{"compound": "a-SiO2 surface at a coverage of 4.1 OH/nm²", "system": "band of the O-H stretch of hydrogen-bonded OH bonded to Si (the higher in wavenumber of 2 such; one mode per cell) at the reacting site after the step (O)2Hf(NEtMe)2* + H2O → (O)2Hf(NEtMe)(OH)* + HNEtMe (earlier: Hf(NEtMe)4 binds at O-H and loses NEtMe as HNEtMe, then the grafted group loses NEtMe as HNEtMe to another O-H), in-plane cell area of 1.5 nm²", "method": "PBEsol", "remark": "one small patch, and a learned potential made the glass; the product may have lower forms", "mean length of the stretching bonds [Å]": 0.993}